| crystal | system | method | remark | isotropic ¹¹⁵In hyperfine coupling [MHz] | principal ¹¹⁵In hyperfine value (smallest in size) [MHz] | principal ¹¹⁵In hyperfine value (middle in size) [MHz] | principal ¹¹⁵In hyperfine value (largest in size) [MHz] |
|---|---|---|---|---|---|---|---|
| low-density non-crystalline InGaZnO4 (mass density 4.75 g/cm³) | In atom (neighbours O at 2.09, 2.10, 2.14, 2.21 and 2.22 Å; nearest metal Ga at 2.99 Å; 3.76 Å from the defect) at an O vacancy holding one H (charge 0; as H on metal; the missing O was bonded to 1 In, 1 Ga and 1 Zn; nearest metals In at 1.7 Å, Zn at 2.2 Å, Zn at 3.2 Å, In at 3.4 Å and Ga at 3.4 Å) | r2SCAN | not checked against measurements; a learned potential made the glass; this method's Ga and In couplings were 30 to 70% too small in two measured radicals; the isotropic part lacks core polarization; this form is never the stable one in HSE06 | 125 | 122 | 123 | 131 |